First-principles data

| Formula | Case | Theory | Remark | Bader charge of Hf (ground state) [e] | Bader charge of Hf (with the core hole, counting its charge) [e] | Range of the initial-state Hf 4f7/2 shifts over the like atoms (highest less lowest) [eV] |
|---|---|---|---|---|---|---|
| monoclinic HfO2(-111) hydroxylated to 2.3 bridged and 2.3 terminal OH groups/nm² | surface Hf atom (bonded to 6 O, and to O of the adsorbate; 2.0 Å below the adsorbate-free surface's top heavy atom; one of 2 alike) beside intact adsorbed Hf(OMe)4, surface coverage 0.76 nm⁻² | r2SCAN on r2SCAN+rVV10 geometries | a bond of the surface opens | 2.65 | 2.79 | 0.05 |